DFT results

When WMoO4 (Cmmm) is calculated with PW91 (remark: doubtful: it includes the strain energy of another functional's geometry), the energy of formation is -2.0 eV per atom.
We ran GGA-PBE on Li4Zn4AsP3 (P-43m) and found that its energy of formation is -0.6 eV per atom.
When TaNbW2 (P2/m) is calculated with MACE-MPA-0 (machine-learned potential), the energy of formation is -0.1 eV per atom.
We ran PET-MAD-S 1.6 (machine-learned potential) on Zr5AlSn3 (P6_3/mcm) and found that its energy of formation is -0.7 eV per atom.